Computed values

CCSD(T) embedded in RPA+ gives migration of the fluorine interstitial in rutile titania (singly positive) (remark: At the highest saddle the closed shell isn't the lowest electronic state; A doubles amplitude reaches 0.20, so one determinant may be a poor start; this method missed its lab check) a migration barrier (along [1 -1 0]) of 2.57 eV. r2SCAN gives diffusion of the B(C)-V(C) complex in 4H-silicon carbide (singly positive) (remark: this method missed its lab check) a migration barrier (within the (0 0 1) plane) of 5.35 eV. r2SCAN on a learned potential's paths gives vanadium diffusion via vacancies in tetragonal Zr2V2Rh in I4/mmm (path: the easiest) a migration barrier of 0.58 eV. r2SCAN gives migration of the bromine interstitial in bulk 2H-tungsten disulphide (singly negative) (remark: r2SCAN's barrier changed by -0.40 eV from the smaller supercell to the larger, so it may not be converged in the cell's size) a migration barrier (within the (0 0 1) plane) of 1.24 eV.